DFT results

According to r²SCAN ΔSCF, a native oxygen interstitial next to a zirconium-on-hafnium substitution (O_i–Zr_Hf) in baddeleyite-type HfO2 (charge 0, on the O site with 3 Hf at 2.04 to 2.14 Å, atom: Zr with 8 O at 2.08 to 2.31 Å, part of the defect) (remark: such values missed their lab check, which had only other elements) has an initial-state part of the Zr 3d shift (relative to Zr on Hf's site at charge 0) of 0.29 eV. At the PBEsol ΔSCF on HSE06 geometries level, a Zr atom (bonded to 6 O at 2.04 to 2.25 Å; 2.3 Å from the defect's centre; 1.0 Å into the orthorhombic Hf0.5Zr0.5O2 from the interface) at an O vacancy (charge -1; spin moment 1 μB; 0.3 Å into the orthorhombic Hf0.5Zr0.5O2 from the interface) in a stack of layer of (100)-oriented o-Hf0.5Zr0.5O2 with an amorphous SiO2 underlayer (remark: atoms' shifts narrowly missed their lab check; one small model of the interface; the alloy is an ordered stand-in) shows an initial-state part of the Zr 3d shift (relative to the mean line inside the orthorhombic Hf0.5Zr0.5O2 without the defect) of -0.65 eV.